Calculated properties

| compound | space group | case | functional | remark | result |
|---|---|---|---|---|---|
| H-passivated Si(110) | - | reaction BCl3(g) + H* → BCl2* + HCl(g) (exchange with a surface group; the two bonds swap partners) at a surface Si atom, in-plane supercell area 1.25 nm² | rev-vdW-DF2//r2SCAN+rVV10 | not checked against measurements | ΔE‡ (from the adsorbed state) 1.82 eV; transition state energy with respect to the isolated reactants 1.55 eV; energy barrier of the reverse surface reaction, from adsorbed products 0.91 eV; maximum uphill energy along the full pathway through desorption, from any state to any later one 1.82 eV |
| aqueous cleavage of the Si-O bond of SiF3-OSi(CH3)3 (a cluster model of a silylated oxide or low-k film) by water | - | in neat water with 3 additional explicit waters, associative route | r2SCAN-D4/SMD//B3LYP-D4 | this method missed its lab check; the change with temperature is unreliable; a lower path may exist | common logarithm of the transition-state theory (TST) rate per bond per second in pure water at 80 °C 1.7; common logarithm of the transition-state theory (TST) rate per bond per second in pure water at 160 °C 2.4 |
| hydroxylated m-ZrO<sub>2</sub>(-111) surface (4.5 bridging OH/nm²) | - | reaction O-H* + Ru(EtCp)2 → O-Ru(EtCp)* + EtCpH (Ru(EtCp)2 = bis(ethylcyclopentadienyl)ruthenium) at a full inhibitor layer of acetic acid (bound by AcOH + OH* → C2H3O2* + H2O; 4.5 per nm²), less one molecule per cell,, 10 Pa gas pressure, 1.33 nm² cell | transition-state theory on HSE06-D3(BJ)//r2SCAN+rVV10 | not checked against measurements; with estimated vibrations | Arrhenius activation energy for reaction from the adsorbed state (250 °C) 3.21 eV; log10 of the rate constant from the adsorbed state in s⁻¹ at 250 °C -18.5; log10(k<sub>rev</sub>/s⁻¹) at 250 °C 5.7; log10 of the fraction of impinging molecules that react at 250 °C -25.8 |
| reaction Ti(CH3CH(CH3)O)4(NH2)* → Ti(CH3CH(CH3)OH)(CH3CH(CH3)O)3(NH)* on N/Ti-terminated TiN(100) | - | - | RPBE//rev-vdW-DF2 | - | transition-state energy relative to the adsorbed reactant 1.44 eV |
| amorphous SiO<sub>2</sub> surface with an OH density of 4.1 nm⁻² | - | reaction [C5H13O2Si]* + Ru(PhEt)(Et-chd) → [C5H13O2Si]Ru(PhEt)* + Et-chd (Ru(PhEt)(Et-chd) = (1-ethyl-1,4-cyclohexadiene)(ethylbenzene)ruthenium) at a full inhibitor layer of trimethoxy(propyl)silane (bound by Si(nPr)(OMe)3 + H* → SiC5H13O2* + CH4O; 2.8 per nm²), in-plane cell area 1.45 nm² | HSE06-D3(BJ)//r2SCAN+rVV10 | not checked against measurements; from a constrained structure, not a true saddle; one patch of a glass that a learned potential made; the constraint may raise the top; the slab has a lower form; the true top may be higher | TS energy relative to separated reactants 2.33 eV |
| reduced-density amorphous InGaZnO<sub>4</sub> (ρ = 4.75 g cm⁻³) | - | Zn atom (bonded to 3 O at 1.84 to 1.98 Å), quenched structure 5, no defects | LAK on r2SCAN geometries | such values missed their lab check; a learned potential made the glass | ⁶⁷Zn quadrupolar coupling constant C_Q 49.5 MHz |
| surface reaction H<sub>2</sub>O_ads → OH_ads + H_ads on NiSi(111), Ni/Si termination | - | - | optB88-vdW//rev-vdW-DF2 | not checked against measurements | energy of reaction with all species adsorbed separately -1.50 eV |
| gas-phase dissociation Ir(hfac)(CO)⁺ → Ir(CO) + hfac⁺ (rearranged) | - | hfac: hexafluoroacetylacetonato | ωB97M-V//ωB97X-D3(BJ) | not checked against measurements | dissociation energy D_0 5.45 eV |
| amorphous Al2O3 with 7.2 F per nm² | - | intact adsorbed MeOH, coverage 0.90 per nm² | r2SCAN on r2SCAN+rVV10 geometries | one small patch, and a learned potential made the glass; the surface is metastable, as it has a lower form | E<sub>vac</sub>(with adsorbate) − E<sub>vac</sub>(without adsorbate) -0.97 eV |
| adsorbate-free (111) surface of CoSi<sub>2</sub> with Si/Co/Si as its top three atomic layers | - | Al atom (bonded to 2 C and Cl, and to Co of the surface) of intact adsorbed AlMe2Cl, adsorption density 0.91 nm⁻² | r2SCAN on r2SCAN+rVV10 geometries | at best metastable, as a reacted form is lower | Q<sub>Bader</sub> of Al (ground state) 2.17 e; Al Bader charge (core-hole state, incl. hole charge) 1.64 e; increase in the adsorbate's Bader electron population with the core hole (an overestimate of the charge transfer) 1.12 |
| one S atom on free-standing monolayer h-BN with a single N vacancy | - | the relaxed defect's two sides differ, and one is called the upper, at the transition state for passing through | r2SCAN+rVV10 | - | magnetic moment from the integrated net spin density 1 Bohr magnetons |
| the reaction CHC* → CH* + C* on Ru/Si-terminated CsCl-type RuSi(110) | - | - | rev-vdW-DF2 | not checked against measurements | energy of reaction with all species adsorbed separately 0.48 eV |
| NH<sub>2</sub>/NH-terminated β-Si<sub>3</sub>N<sub>4</sub>(0001) (6.0 NH<sub>2</sub>/nm², 6.0 NH/nm²) | - | etch step (*N)2(*NH)Si(OH) + HF(g) → (*N)(*NH)SiF(OH) + *NH (HF breaking the Si-N back bond (to *N)), A<sub>cell</sub> = 1.50 nm² | transition-state theory on HSE06-D3(BJ)//r2SCAN+rVV10 with a CCSD(T) cluster correction | r2SCAN+rVV10 missed its lab check on barriers; a higher saddle may lie on the way | common logarithm of the rate in s⁻¹ per empty site for crossing the barrier from the gas at 1 Torr and 250 °C -12.4; common logarithm of the rate in s⁻¹ per empty site for crossing the barrier from the gas at 1 Torr and 600 °C -6.5; log10 k (k in s⁻¹, reaction from the adsorbed state, 25 °C) -24.2; log10 k (k in s⁻¹, reaction from the adsorbed state, 250 °C) -8.5; log10 k (k in s⁻¹, reaction from the adsorbed state, 600 °C) -0.1 |
| second transition state for Si–Ge bond cleavage in Si(GeH<sub>3</sub>)(OH)<sub>2</sub>-GeH<sub>3</sub> (SiGe cluster model) by NH<sub>3</sub> in aqueous solution | - | 3 further explicit waters, etchant at 1 mol/L, associative path; at this point: Si-Ge breaks | ωB97M-V/SMD//B3LYP-D4 | the vibrations don't confirm a saddle | Wiberg bond order between the central Si and the leaving Ge 0.14; IAO atomic charge at the Si centre 1.47 e; IAO charge q(Ge) of the leaving atom -0.36 e |
| carbon (C) | Fd-3m | lithium diffusing interstitially, path: the lowest for long-range travel, charge +1 | r²SCAN | this method missed its lab check | E<sub>m</sub>(ΔV/V<sub>0</sub> = -1.5%, hydrostatic strain) 1.958 eV; E<sub>m</sub>(ΔV/V<sub>0</sub> = +1.5%, hydrostatic strain) 1.850 eV; E<sub>m</sub> at -2% biaxial (001) in-plane strain, most favourable orientation 2.030 eV; E<sub>m</sub> at +2% biaxial (001) in-plane strain, most favourable orientation 1.774 eV; minimum hopping barrier among orientations at ε = -1% under uniaxial stress σ ∥ [110] 1.870 eV; minimum hopping barrier among orientations at ε = +1% under uniaxial stress σ ∥ [110] 1.810 eV |
| CH3C(C)CHC(CH3)CO adsorbed on Ru(0001) | - | - | r2SCAN+rVV10//rev-vdW-DF2 | the same calculation in rev-vdW-DF2 missed its lab check | E<sub>form</sub> (ref. CH<sub>4</sub>(g), H<sub>2</sub>O(g), H<sub>2</sub>(g)) 5.57 eV |
| gas-phase dissociative ionization e⁻ + Mg(tBu)Cl → MgCl + tBu⁺ + 2 e⁻ | - | - | B2GP-PLYP-D3(BJ)//ωB97X-D3(BJ) | not checked against measurements | minimum energy thermochemically required for the reaction at 0 K 8.71 eV |
| surface reaction CHCH<sub>2</sub>OH_ads → CCH<sub>2</sub>OH_ads + H_ads on single-crystal Ir(111) | - | - | optB88-vdW//rev-vdW-DF2 | the same calculation in rev-vdW-DF2 missed its lab check | transition-state energy relative to the adsorbed reactant 0.40 eV |
| Cl adatom on fcc Al(100), one per surface cell | - | surface cell area 128 Å² | r²SCAN | - | mean Al–Cl bond distance across the interface between added atoms and substrate 2.17 angstrom |
| Zn(NO<sub>3</sub>)(H<sub>2</sub>O)<sub>5</sub>⁺ (aq) | - | octahedral, singlet, ligand bound by 1 O; ligand, in any protonation state: nitrate | ωB97M-V/SMD//B3LYP-D4 with no outer waters | - | Wiberg bond order between zinc and the coordinating oxygen of the ligand 0.11; minimum Zn–water Wiberg bond order 0.11; largest Zn–O(water) Wiberg bond index 0.12 |
| In-Ga-Zn oxide (amorphous, 2:1:1 metal atomic ratio) | - | O atom (neighbours Ga at 1.91 Å (which has 5 O), Zn at 1.97 Å (4 O), In at 2.17 Å (6 O), Zn at 2.34 Å (5 O); 2.36 Å from the defect) at interstitial H (charge 0; as H on metal; nearest metals Ga at 1.9 Å, Zn at 2.6 Å, Ga at 2.7 Å, Ga at 2.8 Å and In at 2.9 Å) | r²SCAN | a learned potential made the glass; this form is never the stable one in HSE06 | contact hyperfine parameter for O-17 -20.9 MHz; ¹⁷O HFC tensor principal value of least magnitude 6.2 MHz; ¹⁷O hyperfine principal value (intermediate in magnitude) 6.5 MHz; ¹⁷O hyperfine principal value (largest in magnitude) -75.3 MHz |
| c-boron phosphide | - | tin-for-phosphorus substitution | DD-RSH-CAM | unreliable, as a larger cell changes the relaxation energy greatly; this method missed its lab check on levels | average phonon energy for electron capture in charge state 0 87 meV |
| gas-phase ion-pair formation e⁻ + Ta(NEt)Br3 → Ta(NEt)Br2⁺ + Br⁻ + e⁻ | - | - | B2GP-PLYP-D3(BJ)//ωB97X-D3(BJ) | not checked against measurements | minimum energy thermochemically required for the reaction at 0 K 8.64 eV |
| COH* on Cu(111) | - | - | optB88-vdW//rev-vdW-DF2 | the same calculation in rev-vdW-DF2 missed its lab check | E<sub>form</sub> (ref. CH<sub>4</sub>(g), H<sub>2</sub>O(g), H<sub>2</sub>(g)) 2.82 eV |